First-principles data

Al-doped Σ13 (431)[-111] symmetric tilt grain boundary of bcc Mo, substituted for Mo, areal solute concentration 3.95 atoms/nm²
functional: r²SCAN + Landauer transport
remark: this method missed its lab check on pure metals' clean boundaries; may not be converged
excess specific resistance relative to the clean boundary: 0.278 fΩ m²
resistance–area product (RA): 1.09 fΩ m²
R̄: 56.3 %
area-normalized Landauer conductance: 0.5170 ×10¹⁵ S/m²

B at the Σ9 (221)[1-10] symmetric tilt grain boundary in fcc Rh, interstitial site, solute coverage 4.62 atoms/nm²
functional: LAK + Landauer transport
remark: the same calculation in r2SCAN missed its lab check on pure metals' clean boundaries; may not be converged
excess specific resistance relative to the clean boundary: 0.072 fΩ m²
resistance–area product (RA): 0.469 fΩ m²
R̄: 51.7 %
area-normalized Landauer conductance: 1.101 ×10¹⁵ S/m²

P at the Σ9 (221)[1-10] symmetric tilt grain boundary in fcc Ir, interstitial site, solute coverage 4.51 atoms/nm²
functional: PBEsol+SOC + Landauer transport
remark: the same calculation in r2SCAN missed its lab check on pure metals' clean boundaries; may not be converged
excess specific resistance relative to the clean boundary: 0.049 fΩ m²
resistance–area product (RA): 0.721 fΩ m²
R̄: 57.5 %
area-normalized Landauer conductance: 0.7972 ×10¹⁵ S/m²

C at the (10-12)[1-210] symmetric tilt boundary in hexagonal close-packed Ru, interstitial site, solute coverage 5.84 atoms/nm²
functional: LAK + Landauer transport
remark: the same calculation in r2SCAN missed its lab check on pure metals' clean boundaries; may not be converged
excess specific resistance relative to the clean boundary: 0.062 fΩ m²
resistance–area product (RA): 0.612 fΩ m²
R̄: 51.7 %
area-normalized Landauer conductance: 0.8438 ×10¹⁵ S/m²

Co substituting for Ru at the Σ3 (111)[1-10] symmetric tilt grain boundary in CsCl-type RuAl, 1.62 solute atoms per nm²
functional: LDA + Landauer transport
remark: the same calculation in r2SCAN missed its lab check on pure metals' clean boundaries; the functionals differ widely on the added resistance; what a magnetic solute adds depends strongly on the functional; the functionals differ on the solute's moment; may not be converged; its magnetic state is unsure
excess specific resistance relative to the clean boundary: -0.18 fΩ m²
resistance–area product (RA): 1.31 fΩ m²
R̄: 64.6 %
area-normalized Landauer conductance: 0.4923 ×10¹⁵ S/m²

C at the asymmetric 52.2° grain boundary (3 -4 0)/(2 -11 10) (Σ75) in fcc Cu, lowest arrangement found, 8.34 solute atoms per nm²
functional: r²SCAN + Landauer transport
remark: this method missed its lab check on pure metals' clean boundaries; the solute changed the boundary's structure; a lower structure may exist
excess specific resistance relative to the clean boundary: 0.38 fΩ m²
resistance–area product (RA): 0.576 fΩ m²
R̄: 40.2 %
area-normalized Landauer conductance: 0.6981 ×10¹⁵ S/m²

copper on the Al sublattice at the Σ3 (111)[1-10] symmetric tilt grain boundary in NiAl with the CsCl structure, GB solute coverage = 7.04 atoms nm⁻²
functional: r²SCAN + Landauer transport
remark: this method missed its lab check on pure metals' clean boundaries; the solute hardly binds there; the solute's site lies off the boundary plane; may not be converged
excess specific resistance relative to the clean boundary: 0.33 fΩ m²
resistance–area product (RA): 1.03 fΩ m²
R̄: 52.7 %
area-normalized Landauer conductance: 0.5116 ×10¹⁵ S/m²

Co substituting for Si at the asymmetric 61.9° grain boundary (1 -5 5)/(-7 -1 1) (Σ17) in fluorite CoSi2, lowest arrangement found, 3.96 antisite atoms per nm²
functional: PBEsol + Landauer transport
remark: the same calculation in r2SCAN missed its lab check on pure metals' clean boundaries; includes any change in the boundary's own structure; may depend on the cell's size; without spin, though a magnetic state lies lower; may not be converged
excess specific resistance relative to the clean boundary: 0.25 fΩ m²